| formula | space group | system | theory | remark | isotropic component of the ¹⁷⁷Hf hyperfine tensor [MHz] | ¹⁷⁷Hf anisotropic hyperfine parameter b (A∥ = a + 2b) [MHz] |
|---|---|---|---|---|---|---|
| m-HfO2 | - | hafnium-site strontium next to hafnium-site titanium, charge -1, spin 1/2, about C1 symmetry, nucleus: Hf with 7 O at 2.02 to 2.30 Å, 2.13 Å from the atom with the most spin | HSE06 | this charge is never the stable one; the isotropic part lacks core polarization | -11.3 | 0.75 |
| HfSiO4 | I41/amd | Co on Hf's site, charge +1, spin 3, about C1 symmetry, nucleus: Hf with 8 O at 2.07 to 2.28 Å, 3.87 Å from the atom with the most spin | DD-PBE0 on HSE06 geometries | hardly checked against measurements for such a metal; a lower, rearranged state exists; the ground state is unsure; the isotropic part lacks core polarization | -3.10 | -0.11 |
| ordered Hf0.5Zr0.5O2 | Pc | oxygen-site nitrogen next to hafnium-site strontium, polar orthorhombic phase, Hf and Zr in alternate (001) planes, charge 0, spin 1/2, on the O site with 2 Hf and 1 Zr at a mean 2.11 Å, about C1 symmetry, nucleus: Hf with 7 O at 1.99 to 2.64 Å and 1 N at 2.17 Å, 2.17 Å from the atom with the most spin | r2SCAN on HSE06 geometries | the isotropic part lacks core polarization | -17.1 | 0.88 |
| AlN | - | aluminum-site hafnium next to aluminum-site zirconium, charge 0, spin 1, about Cs symmetry, nucleus: Hf with 5 N at 2.05 to 2.88 Å, part of the defect, 2.84 Å from the atom with the most spin | PBEsol on HSE06 geometries | hardly checked against measurements for such a metal; the ground state is unsure; the orbital term is left out, and may be large; the isotropic part lacks core polarization | 15.0 | -5.76 |
| alpha-quartz GeO2 | P3121 | germanium-site hafnium next to an oxygen vacancy defect, charge +1, spin 1/2, about C1 symmetry, nucleus: Hf with 5 O at 1.88 to 2.40 Å, part of the defect, 4.49 Å from the atom with the most spin | HSE06 | this charge is never the stable one; the isotropic part lacks core polarization | 0.11 | 0.02 |
| θ-Al2O3 | C2/m | Hf on Al's site next to Si on Al's site, charge +1, spin 1/2, on the Al site with 4 O at a mean 1.77 Å and the Al site with 6 O at a mean 1.93 Å, about Cs symmetry, nucleus: Hf with 6 O at 2.03 to 2.25 Å, part of the defect and with the most spin | DD-PBE0 on HSE06 geometries | hardly checked against measurements for such a metal; this charge is never the stable one; the orbital term is left out, and may be large; the isotropic part lacks core polarization | 229 | -11.3 |